First-principles data

H/Si(001)-(2×1), reaction H* + H* → H2(g) (recombinative desorption) at neighbouring atoms of two dimers in one row (Si-H and Si-H), lateral cell area of 2.36 nm² / transition-state theory on rev-vdW-DF2//r2SCAN+rVV10 (remark: r2SCAN+rVV10 missed its lab check on barriers) / log10 of the rate constant of crossing the barrier in s⁻¹ (400 °C): -1.2 / log10 of the rate constant of crossing the barrier in s⁻¹ (600 °C): 2.3 / log10 of the rate constant of crossing the barrier in s⁻¹ (800 °C): 4.5 / log10 of the rate constant of crossing the barrier in s⁻¹ (1000 °C): 6.1
α-cristobalite SiO2(101) with 4.9 single silanols per nm², reaction O-HfCl3* + HCOOH → O-HfCl2(O2CH)* + HCl (co-reactant's ligand exchange; following O-H* + HfCl4 → O-HfCl3* + HCl; the grafted Hf is bonded to one O and one OH of the surface), 1.63 nm² cell / transition-state theory on RPBE//r2SCAN+rVV10 (remark: r2SCAN+rVV10 missed its lab check on barriers; the products lie above the transition state; the saddle may be that of another motion) / log10 of the rate constant of crossing the barrier in s⁻¹ (from the adsorbed state, 300 °C): 8.3 / log10 of the rate constant of crossing the barrier in s⁻¹ (from the adsorbed state, 400 °C): 9.1